## Ca3Th2ZrN6 [C2/m]
r2SCAN results
electron effective mass along the c axis: 0.30 m_0
electron mass parallel to the b-axis: 0.32 m_0
conduction-band effective mass along the bc-plane normal: 2.0 m_0

## ThSF2 [Pmmn]
r²SCAN shifted to the HSE06 gap results
photon energy hν at the 1 per micron onset of direct absorption: 4.06 eV
calculated absorption onset relative to the band gap: 0.05 eV
photon energy hν at the 10 per micron onset of direct absorption: 4.39 eV
direct-transition absorption coefficient α(589 nm): 0.00 per μm
photovoltaic efficiency limit of a 0.5 μm film from direct optical transitions: 0.0 %

## hexagonal KCd(CO3)F [P-6c2]
r2SCAN results
basal-plane hole effective mass: 7.6 m_0
effective hole mass along the crystallographic c axis: 4.5 m_0

## Zr2TiNi3PdAs4 [Pm]
r2SCAN results
average atomic basin volume of zirconium from Bader analysis: 13.5 Å3
average atomic basin volume of titanium from Bader analysis: 10.5 Å3
average atomic basin volume of nickel from Bader analysis: 12.9 Å3
average atomic basin volume of palladium from Bader analysis: 18.7 Å3
average atomic basin volume of arsenic from Bader analysis: 20.6 Å3